DFT results

Q: What does r2SCAN-D4//ωB97X-D3(BJ) give for an intermediate of the gas-phase ligand exchange Nb(N(CH3)2)5 + Al(CH3)3 → Nb(N(CH3)2)4(CH3) + Al(N(CH3)2)(CH3)2 (singlet spin state, has both the bonds the reaction breaks and those it forms, lies off the path) (remark: not checked against measurements)?
A: The ΔH(298 K) relative to separated reactants is -72.8 kJ/mol.

Task: estimate the r2SCAN-D4//ωB97X-D3(BJ) result for the product complex of the gas-phase protolysis Ir(Me-amd)(CO)2 + CH3OH → Ir(CH3O)(CO)2 + HMe-amd (singlet; HMe-amd: N,N'-dimethylacetamidine, Me-amd: N,N'-dimethylacetamidinate) (remark: not checked against measurements).
Answer: ΔH(298 K) relative to separated reactants -58.1 kJ/mol